Formula & System & Functional & Remark & Result \\
\hline
clean (0001) surface of ruthenium & C atom (bonded to 3 H and Al, and to Ru of the surface; one of 2 alike) of intact adsorbed AlMe2(OiPr), coverage 0.99 per nm² & PBEsol ΔSCF on r2SCAN+rVV10 geometries & its lab check passed, but had no case like this; at best metastable, as a reacted form is lower & Fermi-referenced C 1s XPS binding energy calibrated to a single measured peak 283.52 eV \\
gaseous difluoromethane (CH2F2) & C atom (bonded to 2 H and 2 F), isolated molecule & PBEsol ΔSCF on r2SCAN+rVV10 geometries & - & C 1s core-electron binding energy (CEBE) relative to vacuum after calibration to a single measured line 296.21 eV; XPS chemical shift of C 1s vs. C bonded to 4 H in CH$_4$(g) 5.37 eV \\
F-covered Si(100)-p(2×1) with all dimers doubly occupied (one F per dimer Si) & C atom (in C7H5CoO2; bonded to H, 2 C and Co; one of 5 alike) of reacted CoCp(CO)2 (inserted into a surface Si-Si bond), coverage 0.85 per nm² & HSE06 ΔSCF on r2SCAN+rVV10 geometries & its lab check passed, but had no case like this; other products may be lower & C 1s BE (vs. E$_{vac}$ of the adsorbate-free surface, one-point calibration to experiment) 290.55 eV \\
(OH + H)/Si$_{0.5}$Ge$_{0.5}$(100) (Si–OH and Ge–H on each dimer, alternate sides of the row) & C atom (in C5H8O2; bonded to O and 2 C, and to Ge of the surface) of reacted acetylacetone (enol) (inserted into a surface Ge-Si bond), coverage 0.82 per nm² & PBEsol ΔSCF on r2SCAN+rVV10 geometries & one random arrangement of the alloy; other products may be lower & C 1s BE (vs. E$_{vac}$ of the adsorbate-free surface, one-point calibration to experiment) 290.54 eV \\
p(2×2)-O/Ir(111) (0.25 ML, fcc hollow) & C atom (bonded to 2 O and C) of intact adsorbed acetic acid, coverage 0.98 per nm² & r2SCAN ΔSCF on r2SCAN+rVV10 geometries & at best metastable, as a reacted form is lower & Fermi-referenced C 1s XPS binding energy calibrated to a single measured peak 287.73 eV \\
gaseous tetraethyltin (SnEt4) & C atom (bonded to 2 H, C and Sn; one of 4 alike), isolated molecule & RPBE ΔSCF on r2SCAN+rVV10 geometries & - & C 1s core-electron binding energy (CEBE) relative to vacuum after calibration to a single measured line 289.41 eV; XPS chemical shift of C 1s vs. C bonded to 4 H in CH$_4$(g) -1.43 eV \\
0.5 ML O(3-fold hollow)/Mo(110)-(2×1) & C atom (bonded to O and Ru, and to 3 Mo of the surface) of intact adsorbed RuCpEt(CO)2, coverage 0.89 per nm² & r2SCAN ΔSCF on r2SCAN+rVV10 geometries & its lab check passed, but had no case like this & Fermi-referenced C 1s XPS binding energy calibrated to a single measured peak 285.19 eV \\
fluorinated monoclinic HfO2(-111), with 18.3 F per nm² & C atom (bonded to H and 2 C) of intact adsorbed hexafluoroacetylacetone (enol), coverage 0.76 per nm² & PBEsol ΔSCF on r2SCAN+rVV10 geometries & its lab check passed, but had no case like this; the surface is metastable, as it has a lower form; a bond of the surface opens & C 1s BE (vs. E$_{vac}$ of the adsorbate-free surface, one-point calibration to experiment) 291.72 eV \\
pristine am-InGaZnO$_4$ surface & C atom (bonded to O and Co; C-O 1.14 Å, C-Co 1.76 Å; one of 5 alike) of intact adsorbed dicobalt hexacarbonyl tert-butylacetylene, coverage 0.86 per nm² & PBEsol ΔSCF on r2SCAN+rVV10 geometries & its lab check passed, but had no case like this; one small patch, and a learned potential made the glass; less sure, as electrons probably drifted into a level that the hole pulls down & C 1s BE (vs. E$_{vac}$ of the adsorbate-free surface, one-point calibration to experiment) 293.17 eV \\
bare, unpassivated (0001) surface of the α polymorph of Al$_2$O$_3$ & C atom (bonded to H, 2 C and N; one of 2 alike) of intact adsorbed SiH3(NiPr2), coverage 0.73 per nm² & PBEsol ΔSCF on r2SCAN+rVV10 geometries & its lab check passed, but had no case like this; at best metastable, as a reacted form is lower & C 1s BE (vs. E$_{vac}$ of the adsorbate-free surface, one-point calibration to experiment) 291.22 eV \\
amorphous SiO2 with 4.1 OH per nm² & C atom (in C2H6Al; bonded to 3 H and Al; one of 2 alike) of reacted AlMe3 (split into C2H6Al (on O) and CH3 (on Si)), coverage 0.69 per nm² & HSE06 ΔSCF on r2SCAN+rVV10 geometries & its lab check passed, but had no case like this; one small patch, and a learned potential made the glass; the surface is metastable, as it has a lower form; other products may be lower & C 1s BE (vs. E$_{vac}$ of the adsorbate-free surface, one-point calibration to experiment) 288.88 eV \\
clean NiAl(110) slab & C atom (in CO; bonded to O, and to Ni of the surface) of reacted Cr(CO)6 (split into C5CrO5 (on Al and Ni) and CO (on Ni)), coverage 1.08 per nm² & r2SCAN ΔSCF on r2SCAN+rVV10 geometries & its lab check passed, but had no case like this; other products may be lower & Fermi-referenced C 1s XPS binding energy calibrated to a single measured peak 286.14 eV \\
amorphous Si$_3$N$_4$ (NH$_2$: 4.3 nm⁻², NH: 4.3 nm⁻²) & C atom (in C4H8O; bonded to H, O and C, and to N of the surface) of reacted butanal (inserted into a surface Si-N bond), coverage 0.86 per nm² & PBEsol ΔSCF on r2SCAN+rVV10 geometries & its lab check passed, but had no case like this; one small patch, and a learned potential made the glass; the surface is metastable, as it has a lower form; other products may be lower & C 1s BE (vs. E$_{vac}$ of the adsorbate-free surface, one-point calibration to experiment) 290.92 eV \\
bare C54-phase TiSi$_2$(001) & C atom (bonded to 2 C and O, and to Si of the surface) of intact adsorbed acetylacetone (enol), coverage 0.64 per nm² & PBEsol ΔSCF on r2SCAN+rVV10 geometries & its lab check passed, but had no case like this; the thin slab distorts; the surface is metastable, as it has a lower form & Fermi-referenced C 1s XPS binding energy calibrated to a single measured peak 286.17 eV \\
clean (110) surface of tungsten & C atom (in CO; bonded to O, and to 3 W of the surface) of the adsorbed product of the step Ru(dmbd)(CO)3 → Ru(dmbd)(CO)2* + CO* (dmbd = 2,3-dimethylbutadiene), coverage 0.88 per nm² & PBEsol ΔSCF on r2SCAN+rVV10 geometries & its lab check passed, but had no case like this; the product may have lower forms & Fermi-referenced C 1s XPS binding energy calibrated to a single measured peak 284.97 eV \\
hydroxylated monoclinic ZrO2(-111), with 4.5 bridging OH per nm² & C atom (in C7H11HfN; bonded to 3 H and N; one of 2 alike) of the adsorbed product of the step O-H* + O-Hf(C5H5)(NMe2)2* → (O)2Hf(C5H5)(NMe2)* + HNMe2 (earlier: HfCp(NMe2)3 binds at O-H and loses NMe2 as HNMe2), coverage 0.75 per nm² & PBEsol ΔSCF on r2SCAN+rVV10 geometries & its lab check passed, but had no case like this; the product may have lower forms & C 1s BE (vs. E$_{vac}$ of the adsorbate-free surface, one-point calibration to experiment) 290.18 eV \\